First-principles data

With PET-OMat-S (machine-learned potential), we obtain for a substitutional Zr impurity at the Nb site in NbAs2 (C2/m, No. 12) (1 of 16 replaced) a substitutional energy of -0.58 eV. With rVV10, we obtain for a sheet of MgCd2Cl6 (C2/m) (2 layers) an ionization energy of 8.04 eV. With HSE06, we obtain for SnCoGe (F-43m, No. 216) (remark: doubtful: it includes the strain energy of another functional's geometry) a heat of formation of 0.14 eV per atom. With HISS, we obtain for the NaCuBrI (11-20) surface (P3m1, No. 156) (film 8.7 angstroms in thickness) an ionization energy of 6.14 eV. Calculations on the YScPd (001) surface (Pnma, No. 62) (film 16.6 angstroms in thickness) with r²SCAN yield a specific surface energy of 1.23 J m-2. With BEEF-vdW, we obtain for the AuAg2SiSe4 (100) surface (I-42m, No. 121) (film 11.5 angstroms in thickness) an ionization energy of 5.96 eV. With r²SCAN, we obtain for the ordered In0.5Al0.5S (100) surface (I4/mcm, No. 140) (film 11.7 angstroms in thickness) a specific surface energy of 0.17 J m-2. Calculations on Ni3Co2Pt (Pm, No. 6) with EAM (force field) yield a bulk modulus B of 188 GPa. Calculations on the TbPtP (11-20) surface (P-6m2, No. 187) (film 4.1 angstroms in thickness) with PBEsol yield a specific surface energy of 1.59 J m-2. With r²SCAN, we obtain for Ag2AlInSe4 (C2) a formation energy referenced to the I-42d phases of AgInSe2 and AgAlSe2 of 0.976 meV per atom. Calculations on a substitutional W impurity at the Mo site in VMoO5 (P4/n, No. 85) (1 of 4 replaced) with OFR2 (remark: doubtful: it includes the strain energy of another functional's geometry) yield a substitutional energy of -0.34 eV. Calculations on the (110) surface of Sr2OsH6 (Fm-3m) (8.0 Å film) with HSE06 yield a calculated direct band gap of 2.475 eV. With HSE06, we obtain for the ordered In0.25Al0.75P0.5As0.5 (11-20) surface (R3m, No. 160) (film 4.0 angstroms in thickness) an ionization energy of 6.19 eV. Calculations on a substitutional O impurity at the S site in ordered AgInS0.5Se1.5 (C2, No. 5) (1 of 4 replaced) with optPBE-vdW (remark: doubtful: it includes the strain energy of another functional's geometry) yield a substitutional energy of -0.68 eV. Calculations on a neutral Mn vacancy in Hf2MnIr (Fm-3m) (32-atom cell, from the pure elements) with PBEsol yield a defect formation enthalpy ΔH_f of 0.60 eV. With PBEsol+D3, we obtain for the Ba2AuSb (110) surface (Fm-3m, No. 225) (film 11.5 angstroms in thickness) an ionization energy of 3.12 eV. Calculations on In2Sb2SeS (Pm) with OFR2 (remark: doubtful: it includes the strain energy of another functional's geometry) yield a formation energy referenced to the Pm phases of InSbSe and InSbS of -0.533 meV per atom. Calculations on a substitutional Ti impurity at the vanadium site (site 2 of 2) in V4AuC2S (P-6m2, No. 187) (1 of 16 replaced) with PBEsol yield a DOS within ~0.4 eV of E_F of 0.630 states/eV per atom. With HISS, we obtain for Fr3Y2LuS6 (C2/m) a hole eff. mass (directional harmonic avg.) of 0.678 m₀, a Voigt–Reuss–Hill shear modulus of 28.69 GPa, a Hill Young's modulus E_H of 71.56 GPa, a highest zone-center phonon frequency of the computed cell of 280.3 cm-1, a formation energy referenced to the R-3m phases of FrLuS2 and FrYS2 of 0.618 meV per atom and an isotropic Poisson ratio (VRH) of 0.247. With HSE06, we obtain for YSc5S6 (C2/m, No. 12) a DOS within ~0.4 eV of E_F of 0.433 states/eV per atom. Calculations on a two-dimensional structure of AcFBrI (R3m, No. 160) (1L) with r2SCAN+D3(BJ)+SOC yield a hole eff. mass (directional harmonic avg.) of 0.654 m₀. Calculations on the Nb5Te4 (101) surface (I4/m, No. 87) (film 13.7 angstroms in thickness) with PBEsol yield a specific surface energy of 1.27 J m-2. With PBEsol, we obtain for the Mg4Rh2Ag3 (10-10) surface (P-3m1, No. 164) (film 15.4 angstroms in thickness) an E_vac − E_F of 4.04 eV. Calculations on Y3GaSe2 (Immm) with PBEsol (remark: without LO-TO splitting) yield a top zone-centre optical mode of 210 cm-1.